First-principles data

## Ca6ZnAl in I4/mmm
PBEsol results
near-Fermi-level density of states (DOS, window half-width ≈ 0.2 eV): 0.797 states/eV per atom
arithmetic mean of the Voigt and Reuss shear moduli: 15.85 GPa
Young's modulus (Voigt–Reuss–Hill average): 39.17 GPa
elastic stiffness coefficient c11: 45.94 GPa
elastic stiffness coefficient c12: 10.10 GPa
elastic stiffness coefficient c13: 19.33 GPa